First-principles data

According to DFT-r2SCAN, Cs₂MgFe(CN)₆ [Fm3̄m] has a Pugh's ratio B/G of 3.09, a longitudinal sound velocity of 5.13 km s⁻¹, a S-wave velocity V_S of 2.44 km s⁻¹, a Debye-averaged speed of sound of 2.75 km s⁻¹, a Debye temp. of 315 K and a minimum lattice thermal conductivity of 0.83 W m⁻¹ K⁻¹.